Simulation summary

FePt2Cd [P4/mmm]; WC; N(E) within ~0.2 eV of EF 0.647 states/eV per atom; mean magnitude of the group velocity on the Fermi surface 4.394 10⁵ m/s; spin polarization near the Fermi level -63.09 %; maximum site-projected spin moment 3.103 Bohr magnetons
Ni3Al [Fm-3m]; WC; N(E) within ~0.2 eV of EF 0.734 states/eV per atom; mean magnitude of the group velocity on the Fermi surface 2.935 10⁵ m/s